First-principles data

At the r2SCAN+rVV10 level, Ba2Ca2BiSbN [#107] shows a Sb 5s electron count per atom (filled states) of 1.8, an E_F-referenced center of mass of the occupied Sb 5s partial DOS of -7.78 eV, a Sb 5p electron count per atom (filled states) of 4.7, an E_F-referenced center of mass of the occupied Sb 5p partial DOS of -0.85 eV, a N 2p electron count per atom (filled states) of 4.7 and an E_F-referenced center of mass of the occupied N 2p partial DOS of -0.84 eV. At the r²SCAN level, YAgOS [#54] shows an Ag 4d electron count per atom (filled states) of 9.8, an occupied Ag 4d band centre relative to the VBM of -3.68 eV, an Y 4d electron count per atom (filled states) of 1.3, an occupied Y 4d band centre relative to the VBM of -3.11 eV, an O 2p electron count per atom (filled states) of 4.9 and an occupied O 2p band centre relative to the VBM of -2.75 eV. According to r2SCAN+rVV10, Be2(AsO4)(OH)·2H2O [#14] has an O 2p electron count per atom (filled states) of 5.0 and an occupied O 2p band centre relative to the VBM of -2.58 eV. According to r²SCAN, α-BaTi(PO4)2 has an O 2p electron count per atom (filled states) of 5.0 and an occupied O 2p band centre relative to the VBM of -2.66 eV. According to r²SCAN, Ca2NiAsN [P4/mmm] has a Ni 3d electron count per atom (filled states) of 8.6, an E_F-referenced center of mass of the occupied Ni 3d partial DOS of -2.07 eV, an As 4s electron count per atom (filled states) of 1.8, an E_F-referenced center of mass of the occupied As 4s partial DOS of -10.22 eV, an As 4p electron count per atom (filled states) of 4.6 and an E_F-referenced center of mass of the occupied As 4p partial DOS of -2.06 eV. At the r²SCAN level, Sr5(AsO4)3F [P63/m] shows a F 2p electron count per atom (filled states) of 5.8 and an occupied F 2p band centre relative to the VBM of -2.28 eV. At the r²SCAN level, TiAlSb [#139] shows a Ti 3d electron count per atom (filled states) of 3.1, an E_F-referenced center of mass of the occupied Ti 3d partial DOS of -1.93 eV, an Al 3p electron count per atom (filled states) of 2.1, a Sb 5s electron count per atom (filled states) of 1.5, an E_F-referenced center of mass of the occupied Sb 5s partial DOS of -10.45 eV and a Sb 5p electron count per atom (filled states) of 3.5. According to r2SCAN+U, CuMgMn3O8 [#12] has a Cu 3d electron count per atom (filled states) of 9.2, an occupied Cu 3d band centre relative to the VBM of -3.46 eV, a Mn 3d electron count per atom (filled states) of 4.8, an occupied Mn 3d band centre relative to the VBM of -4.16 eV, an O 2p electron count per atom (filled states) of 5.0 and an occupied O 2p band centre relative to the VBM of -3.13 eV. At the r2SCAN+rVV10 level, C8H11N9O5 [#11] shows a C 2p electron count per atom (filled states) of 2.4, an occupied C 2p band centre relative to the VBM of -5.08 eV, a H 1s electron count per atom (filled states) of 0.6, an occupied H 1s band centre relative to the VBM of -5.17 eV, an O 2p electron count per atom (filled states) of 4.6 and an occupied O 2p band centre relative to the VBM of -3.08 eV. According to r²SCAN, ScZr2Ru5B2 [P4/mbm] has a Sc 3d electron count per atom (filled states) of 1.9, an E_F-referenced center of mass of the occupied Sc 3d partial DOS of -1.77 eV, a Zr 4d electron count per atom (filled states) of 2.8, an E_F-referenced center of mass of the occupied Zr 4d partial DOS of -2.39 eV, a Ru 4d electron count per atom (filled states) of 7.3 and an E_F-referenced center of mass of the occupied Ru 4d partial DOS of -2.34 eV. According to r2SCAN+rVV10, Sn(BF4)2 [C2/m] has a F 2p electron count per atom (filled states) of 5.5 and an occupied F 2p band centre relative to the VBM of -3.41 eV. At the r²SCAN level, YPt4GaAl2 [#166] shows a Ga 4p electron count per atom (filled states) of 2.2, an E_F-referenced center of mass of the occupied Ga 4p partial DOS of -5.45 eV, an Al 3p electron count per atom (filled states) of 2.2 and an E_F-referenced center of mass of the occupied Al 3p partial DOS of -4.02 eV.